We ran r2SCAN+rVV10 on Ag12TcAs3Se16 (Cm) and found that its density is 6.07 g/cm³, its energy above competing phases is 81 meV/atom and its cohesive energy is 3.11 eV/atom. When NbOF3 (Imm2, #44) is calculated with DFT (r2SCAN), the density is 4.13 g/cm³, the energy above competing phases is 71 meV/atom and the cohesive energy is 5.57 eV/atom. When CsTi9AlSn2Bi4 (P-6m2, #187) is calculated with r2SCAN+rVV10, the density is 6.76 g/cm³, the energy above competing phases is 64 meV/atom, the cohesive energy is 4.21 eV/atom and the states at Fermi level is 0.59 per eV per atom. When LiGdHg7Cd7Te8Se8 (P1) is calculated with r2SCAN+rVV10, the density is 6.60 g/cm³, the energy above competing phases is 82 meV/atom and the cohesive energy is 2.47 eV/atom. When Hf3In2N2 (C2/m, #12) is calculated with DFT (r2SCAN), the density is 11.50 g/cm³, the cohesive energy is 5.89 eV/atom and the states at Fermi level is 0.474 per eV per atom. When ZrNbC2 (I4_1/amd, #141) is calculated with DFT (r2SCAN), the density is 7.15 g/cm³, the energy above competing phases is 19 meV/atom, the cohesive energy is 7.65 eV/atom and the states at Fermi level is 0.28 per eV per atom. We ran r2SCAN+U+rVV10 on Y2Cu2O5 (Pna21) and found that its density is 5.48 g/cm³ and its energy above competing phases is 23 meV/atom. When CaMgAlPN4 (P3_1, #144) is calculated with DFT (r2SCAN), the density is 3.24 g/cm³, the energy above competing phases is 32 meV/atom and the cohesive energy is 5.04 eV/atom. We ran DFT (r2SCAN) on Zr3Co4Si4 (Immm, #71) and found that its density is 6.64 g/cm³, its energy above competing phases is 11 meV/atom, its cohesive energy is 5.74 eV/atom and its states at Fermi level is 0.43 per eV per atom. We ran r2SCAN+U on Fe11V2O4(PO4)7 (P1) and found that its density is 3.92 g/cm³. When Mo4CoIr3 (Pmm2) is calculated with DFT (r2SCAN), the density is 14.75 g/cm³, the energy above competing phases is 56 meV/atom, the cohesive energy is 6.28 eV/atom and the states at Fermi level is 0.70 per eV per atom. When Ir7Ga8 (Pmmm, #47) is calculated with DFT (r2SCAN), the density is 14.63 g/cm³, the cohesive energy is 5.28 eV/atom and the states at Fermi level is 0.315 per eV per atom.